With PET-OMat-S (machine-learned potential), we obtain for the (11-20) surface of Sc4PtAu2Zn (space group R-3m) (9.4 Å film) a surface energy of 1.07 J/m2. Calculations on a Br3CdTl(010) slab (space group Pnma, no. 62) (4.1 Å film) with N12 yield an electron affinity of 2.79 eV. Calculations on PtS6SnTa (space group Cm, no. 8) with hybrid DFT (HSE06) (remark: doubtful: it includes the strain energy of another functional's geometry) yield a formation energy of -0.60 eV/atom. Calculations on a neutral In-site vacancy (next to 6 In and 6 Mg) in In3Mg2 (space group R-3m, no. 166) (35-atom cell) with DFT-PBEsol (remark: doubtful: it relaxed to a cell whose proportions differ from the given one's by over 8%) yield a density of states within about 0.4 eV of the Fermi level of 0.404 states/eV per atom. With DFT-PBEsol, we obtain for CeIn4La3Pt16 (space group P-43m, no. 215) a density of states within about 0.4 eV of the Fermi level of 0.722 states/eV per atom and an energy of mixing from CePt4In and LaPt4In in the F-43m structure of 1.323 meV/atom. With vdW-DF2, we obtain for Be2PbSb4Sn (space group I-4, no. 82) a formation energy of 0.06 eV/atom. Calculations on Cs incorporated on the K sublattice in K2Te3 (potassium tritelluride) (space group Pnma, no. 62) (1 in 24) with PET-OMAD-S (machine-learned potential) (remark: doubtful: it relaxed to a cell whose proportions differ from the given one's by over 8%) yield a substitution energy of -0.04 eV. With r2SCAN+SOC, we obtain for an AsFe5(010) slab (space group Cmmm, no. 65) (5.9 Å film) a work function of 5.03 eV. With MACE-MPA-0 (machine-learned potential), we obtain for Ni4CoAu2In3 (space group Pm) a volume of 16.6 Å³/atom. Calculations on a CoGeMgRu(110) slab (space group F-43m, no. 216) (6.3 Å film) with DFT (r2SCAN) (remark: doubtful: the cells may be in different spin or electronic states, so their differences needn't come from the stated change) yield a magnetic moment of 0.32 μB/atom. With DFT-PBEsol, we obtain for Cd2HgS2Te (space group I-4m2) a formation energy of -0.38 eV/atom. Calculations on CN6Nb4Ta3 (space group P3m1, no. 156) with GAM yield a formation energy of -0.36 eV/atom.